DFT results

crystal  symmetry  case  method  Mo–O nearest-neighbour bond length for charge -3 [angstrom]  magnitude of the Mo displacement from its lattice site for defect charge -3 [angstrom]  Mo–O nearest-neighbour bond length for charge -5 [angstrom]  magnitude of the Mo displacement from its lattice site for defect charge -5 [angstrom]
α-alumina  R$\bar{3}$c  molybdenum substituting for aluminum  DD-RSH-CAM  2.18  0.06  2.14  0.36